Simulation summary

NaAgGaAlO4 (space group P2_1) by r2SCAN+rVV10 → vertical energy gap from the conduction band edge to the next band up 4.08 eV, smallest separation ΔE_min to the next band for near-edge hole states 0.00 eV, minimum eigenvalue of the hole effective-mass tensor 2.76 m0, highest hole effective mass in any crystal direction 11.89 m0, absolute VBM offset between spin channels 0.00 eV, vertical energy spacing from the valence band edge to the next band below 0.14 eV
SrBr2 (space group P4/n) by DFT (r2SCAN) → vertical energy gap from the conduction band edge to the next band up 0.58 eV, smallest separation ΔE_min to the next band for near-edge hole states 0.00 eV, minimum eigenvalue of the hole effective-mass tensor 1.88 m0, highest hole effective mass in any crystal direction 7.30 m0, absolute VBM offset between spin channels 0.00 eV, vertical energy spacing from the valence band edge to the next band below 0.09 eV
Ca2InGa2GeSi2O12F (space group P2_1/m) by DFT (r2SCAN) → vertical energy gap from the conduction band edge to the next band up 1.76 eV, smallest separation ΔE_min to the next band for near-edge hole states 0.01 eV, minimum eigenvalue of the hole effective-mass tensor 2.36 m0, absolute VBM offset between spin channels 0.00 eV, vertical energy spacing from the valence band edge to the next band below 0.16 eV
Sr3PbS4 (space group Pm-3m) by r2SCAN+rVV10 → vertical energy gap from the conduction band edge to the next band up 0.00 eV, smallest separation ΔE_min to the next band for near-edge hole states 1.39 eV, minimum eigenvalue of the hole effective-mass tensor 0.19 m0, highest hole effective mass in any crystal direction 0.19 m0, absolute VBM offset between spin channels 0.00 eV, vertical energy spacing from the valence band edge to the next band below 1.50 eV
fülöppite Pb3Sb8S15 by r2SCAN+rVV10 → vertical energy gap from the conduction band edge to the next band up 0.32 eV, smallest separation ΔE_min to the next band for near-edge hole states 0.00 eV, minimum eigenvalue of the hole effective-mass tensor 0.99 m0, highest hole effective mass in any crystal direction 7.37 m0, absolute VBM offset between spin channels 0.00 eV, vertical energy spacing from the valence band edge to the next band below 0.08 eV
MnV4S8 (space group F-43m) by DFT (r2SCAN) → vertical energy gap from the conduction band edge to the next band up 0.00 eV, smallest separation ΔE_min to the next band for near-edge hole states 0.00 eV, minimum eigenvalue of the hole effective-mass tensor 2.60 m0, highest hole effective mass in any crystal direction 2.60 m0, absolute VBM offset between spin channels 0.95 eV, vertical energy spacing from the valence band edge to the next band below 0.00 eV
MgZn7O8 (space group F-43m) by DFT (r2SCAN) → vertical energy gap from the conduction band edge to the next band up 4.40 eV, smallest separation ΔE_min to the next band for near-edge hole states 0.00 eV, minimum eigenvalue of the hole effective-mass tensor 1.71 m0, highest hole effective mass in any crystal direction 1.71 m0, absolute VBM offset between spin channels 0.00 eV, vertical energy spacing from the valence band edge to the next band below 0.00 eV
Ca3Al2Ge3O12 (space group Ia-3d) by DFT (r2SCAN) → vertical energy gap from the conduction band edge to the next band up 1.96 eV, smallest separation ΔE_min to the next band for near-edge hole states 0.00 eV, minimum eigenvalue of the hole effective-mass tensor 7.48 m0, highest hole effective mass in any crystal direction 7.48 m0, absolute VBM offset between spin channels 0.00 eV, vertical energy spacing from the valence band edge to the next band below 0.00 eV
Mg4HfN4 (space group P2/m) by DFT (r2SCAN) → vertical energy gap from the conduction band edge to the next band up 1.36 eV, smallest separation ΔE_min to the next band for near-edge hole states 0.14 eV, minimum eigenvalue of the hole effective-mass tensor 0.36 m0, highest hole effective mass in any crystal direction 8.26 m0, absolute VBM offset between spin channels 0.00 eV, vertical energy spacing from the valence band edge to the next band below 0.40 eV
HfTa7SbTeO25 (space group Amm2) by a calculation of effective masses (r2SCAN on HSE06's structure, without spin-orbit coupling) → vertical energy gap from the conduction band edge to the next band up 2.08 eV, smallest separation ΔE_min to the next band for near-edge hole states 0.11 eV, minimum eigenvalue of the hole effective-mass tensor 0.85 m0, absolute VBM offset between spin channels 0.00 eV, vertical energy spacing from the valence band edge to the next band below 0.17 eV
LuCl3 (space group R-3c) by DFT (r2SCAN) → vertical energy gap from the conduction band edge to the next band up 0.17 eV, smallest separation ΔE_min to the next band for near-edge hole states 0.00 eV, minimum eigenvalue of the hole effective-mass tensor 1.38 m0, highest hole effective mass in any crystal direction 3.06 m0, absolute VBM offset between spin channels 0.00 eV, vertical energy spacing from the valence band edge to the next band below 0.06 eV
NdCrSe3 (space group Pnma) by DFT (r2SCAN) → vertical energy gap from the conduction band edge to the next band up 0.54 eV, smallest separation ΔE_min to the next band for near-edge hole states 0.00 eV, minimum eigenvalue of the hole effective-mass tensor 0.28 m0, highest hole effective mass in any crystal direction 2.38 m0, absolute VBM offset between spin channels 0.00 eV, vertical energy spacing from the valence band edge to the next band below 0.24 eV
Hg6CdAs4Br6 (space group Pa-3) by r2SCAN+rVV10 → vertical energy gap from the conduction band edge to the next band up 0.06 eV, smallest separation ΔE_min to the next band for near-edge hole states 0.00 eV, minimum eigenvalue of the hole effective-mass tensor 2.46 m0, highest hole effective mass in any crystal direction 2.46 m0, absolute VBM offset between spin channels 0.00 eV, vertical energy spacing from the valence band edge to the next band below 0.02 eV
SrAl2GeO6 (space group P2_1/c) by DFT (r2SCAN) → vertical energy gap from the conduction band edge to the next band up 1.88 eV, smallest separation ΔE_min to the next band for near-edge hole states 0.00 eV, minimum eigenvalue of the hole effective-mass tensor 5.25 m0, highest hole effective mass in any crystal direction 9.15 m0, absolute VBM offset between spin channels 0.00 eV, vertical energy spacing from the valence band edge to the next band below 0.15 eV
Ca2OBr2 (space group P2_1/c) by DFT (r2SCAN) → vertical energy gap from the conduction band edge to the next band up 0.76 eV, smallest separation ΔE_min to the next band for near-edge hole states 0.00 eV, minimum eigenvalue of the hole effective-mass tensor 4.66 m0, highest hole effective mass in any crystal direction 17.39 m0, absolute VBM offset between spin channels 0.00 eV, vertical energy spacing from the valence band edge to the next band below 0.09 eV
CaB3O5(OH) (space group Pna2_1) by DFT (r2SCAN) → vertical energy gap from the conduction band edge to the next band up 0.61 eV, smallest separation ΔE_min to the next band for near-edge hole states 0.00 eV, minimum eigenvalue of the hole effective-mass tensor 5.56 m0, highest hole effective mass in any crystal direction 17.16 m0, absolute VBM offset between spin channels 0.00 eV, vertical energy spacing from the valence band edge to the next band below 0.08 eV
double perovskite Lu2CoMnO6 by r2SCAN+U → vertical energy gap from the conduction band edge to the next band up 0.00 eV, smallest separation ΔE_min to the next band for near-edge hole states 0.00 eV, minimum eigenvalue of the hole effective-mass tensor 4.18 m0, highest hole effective mass in any crystal direction 5.51 m0, absolute VBM offset between spin channels 0.00 eV, vertical energy spacing from the valence band edge to the next band below 0.06 eV